p(2×2) asymmetric-dimer model of clean Ge(100), recoil ejection of Ge from the surface, kick along the outward normal to the Ge atom, which has 4 Ge-Ge bonds to the surface and lies 1.62 Å below the highest atom, 1.28 nm² cell at 0 K, one trajectory after a recoil of 9.06 eV by r2SCAN molecular dynamics -> force pulling the Ge atom back toward the surface at 102.8 fs 1.45 eV/Å, force pulling the Ge atom back toward the surface at 125.41 fs 1.26 eV/Å, force pulling the Ge atom back toward the surface at 152.13 fs 0.92 eV/Å, force pulling the Ge atom back toward the surface at 189.4 fs 0.56 eV/Å, force pulling the Ge atom back toward the surface at 237.26 fs 0.29 eV/Å
bare p(2×2)-reconstructed Si$_{0.5}$Ge$_{0.5}$(100) surface with buckled dimers, recoil ejection of Ge from the surface, kick along the outward normal to the Ge atom, which has 1 Ge-Ge and 2 Ge-Si bonds to the surface and lies 0.01 Å below the highest atom, 1.22 nm² cell at 0 K, one trajectory after a recoil of 7.778 eV by r2SCAN molecular dynamics -> force pulling the Ge atom back toward the surface at 13.09 fs 2.67 eV/Å, force pulling the Ge atom back toward the surface at 24.03 fs 3.31 eV/Å, force pulling the Ge atom back toward the surface at 39.16 fs 2.83 eV/Å, force pulling the Ge atom back toward the surface at 57.35 fs 1.82 eV/Å, force pulling the Ge atom back toward the surface at 74.98 fs 1.35 eV/Å, force pulling the Ge atom back toward the surface at 98.53 fs 1.11 eV/Å